DFT results

We ran PBEsol on wurtzite AlN doped with 33.3% Gd on the cation sites (film orientation (0001), biaxial strain 0%, one Al32Gd16N48 SQS, switching path: uniform, via layered hexagonal) (remark: the same calculation in r2SCAN+rVV10 missed its lab check; real films switch at far lower fields) and found that its intrinsic coercive field from the path's steepest slope (forward) is 30.3 MV/cm and its intrinsic coercive field from the path's steepest slope (backward) is 30.7 MV/cm.